(100)-oriented L12 AlZr3 surface; r²SCAN; specific surface energy 1.79 J m⁻²
(100)-oriented AlMo2Nb surface [P42/mmc, #131]; r²SCAN; specific surface energy 2.80 J m⁻²